Simulation summary

rev-vdW-DF2 gives the reaction of adsorbed cyclo[C(C)CHCHCHCH] with adsorbed O to adsorbed cyclo[C(C)CCHCHCH] and OH on Rh(111) a transition-state C–H bond length for the bond being broken of 1.52 Å, a H-O bond length in the transition state (forming bond) of 1.17 Å, a magnitude of the TS imaginary frequency with the slab atoms held fixed of 1235 cm-1, a net atomic Bader charges summed over the adsorbate in the transition state of -1.09 e and a ZPE correction to the forward barrier of -0.16 eV.

rev-vdW-DF2 gives the reaction CH3CC* → CH2CC* + H* on Al/Co-terminated CoAl(110) a transition-state C–H bond length for the bond being broken of 1.59 Å, a magnitude of the TS imaginary frequency with the slab atoms held fixed of 997 cm-1, a net atomic Bader charges summed over the adsorbate in the transition state of -1.16 e and a ZPE correction to the forward barrier of -0.18 eV.

rev-vdW-DF2 predicts that the reaction Ti(N(CH3)2)* → Ti(CH3NCH2)* + H* on Si/Ti-terminated Ti5Si3(0001) (remark: the program warned about an electronic state) has a transition-state C–H bond length for the bond being broken of 1.39 Å, a magnitude of the TS imaginary frequency with the slab atoms held fixed of 585 cm-1, a net atomic Bader charges summed over the adsorbate in the transition state of 0.25 e and a ZPE correction to the forward barrier of -0.10 eV.

rev-vdW-DF2 predicts that the elementary step cyclo[C(CC)CCHCCHCH]* → cyclo[C(CC)CCCCHCH]* + H* on the Ru(101̄1) surface has a transition-state C–H bond length for the bond being broken of 1.63 Å, a magnitude of the TS imaginary frequency with the slab atoms held fixed of 1005 cm-1, a net atomic Bader charges summed over the adsorbate in the transition state of -1.62 e and a ZPE correction to the forward barrier of -0.18 eV.

rev-vdW-DF2 predicts that the reaction CH3N* → CH2N* + H* on Si-terminated NbSi2(10-12) (remark: the surface itself rearranges) has a transition-state C–H bond length for the bond being broken of 1.66 Å, a magnitude of the TS imaginary frequency with the slab atoms held fixed of 858 cm-1, a net atomic Bader charges summed over the adsorbate in the transition state of -1.48 e and a ZPE correction to the forward barrier of -0.18 eV.

rev-vdW-DF2 gives the elementary step cyclo[C(CCH)CHCH(O)CHCHCH]* → cyclo[C(CC)CHCH(O)CHCHCH]* + H* on the Mo(111) surface a transition-state C–H bond length for the bond being broken of 1.44 Å, a magnitude of the TS imaginary frequency with the slab atoms held fixed of 896 cm-1, a net atomic Bader charges summed over the adsorbate in the transition state of -2.77 e and a ZPE correction to the forward barrier of -0.15 eV.

rev-vdW-DF2 predicts that *CH₃CHO → *CH₃CO + *H over Cu(111) has a transition-state C–H bond length for the bond being broken of 1.55 Å, a magnitude of the TS imaginary frequency with the slab atoms held fixed of 891 cm-1, a net atomic Bader charges summed over the adsorbate in the transition state of -0.34 e and a ZPE correction to the forward barrier of -0.17 eV.

rev-vdW-DF2 gives the reaction Ti(CH3CH(CH3)O)2* → Ti(CH3CH(CH3)O)(CH3C(CH3)O)* + H* on Al-terminated Al3Ti(110) (remark: the barrier may be too low, as DFT didn't follow the whole path) a transition-state C–H bond length for the bond being broken of 1.59 Å, a magnitude of the TS imaginary frequency with the slab atoms held fixed of 893 cm-1, a net atomic Bader charges summed over the adsorbate in the transition state of -0.95 e and a ZPE correction to the forward barrier of -0.16 eV.

rev-vdW-DF2 predicts that *CH₃N(CH₂)CH₂CN(CH₃)CH₃ → *CH₃N(CH)CH₂CN(CH₃)CH₃ + *H over Ni(111) has a transition-state C–H bond length for the bond being broken of 1.64 Å, a magnitude of the TS imaginary frequency with the slab atoms held fixed of 884 cm-1, a net atomic Bader charges summed over the adsorbate in the transition state of -0.58 e and a ZPE correction to the forward barrier of -0.16 eV.

rev-vdW-DF2 predicts that C₂H₂_ads → CHC_ads + H_ads on aluminum-terminated theta-phase CuAl₂(001) has a transition-state C–H bond length for the bond being broken of 1.89 Å, a magnitude of the TS imaginary frequency with the slab atoms held fixed of 581 cm-1, a net atomic Bader charges summed over the adsorbate in the transition state of -2.27 e and a ZPE correction to the forward barrier of -0.20 eV.

rev-vdW-DF2 gives CH₃CHCH₃* ⟶ CH₃CHCH₂* + H* at the Al-terminated (110) facet of γ-phase TiAl a transition-state C–H bond length for the bond being broken of 1.47 Å, a magnitude of the TS imaginary frequency with the slab atoms held fixed of 946 cm-1, a net atomic Bader charges summed over the adsorbate in the transition state of -0.87 e and a ZPE correction to the forward barrier of -0.16 eV.

rev-vdW-DF2 gives *Ir(CH₂CHCH₂)₂ → *Ir(CH₂CHCH₂)(CH₂CCH₂) + *H over Ir(111) (remark: the barrier may be far too high, as the path may not begin at the reactant's lowest pose) a transition-state C–H bond length for the bond being broken of 1.50 Å, a magnitude of the TS imaginary frequency with the slab atoms held fixed of 684 cm-1, a net atomic Bader charges summed over the adsorbate in the transition state of 0.04 e and a ZPE correction to the forward barrier of -0.13 eV.